Computed values

monoclinic HfO2 [P21/c], P on O's site, threefold O site, charge +1, P relaxed off the site, like an interstitial beside a vacancy; HSE06; distance from P to O (the 4th nearest O among the neighbors of P and of its starting site): 3.19 Å; stretching force constant between P and O (the 4th nearest O among the neighbors of P and of its starting site): 0.7 eV/Å²; distance from P to Hf (the 4th nearest Hf among the neighbors of P and of its starting site): 3.23 Å; stretching force constant between P and Hf (the 4th nearest Hf among the neighbors of P and of its starting site): 0.6 eV/Å²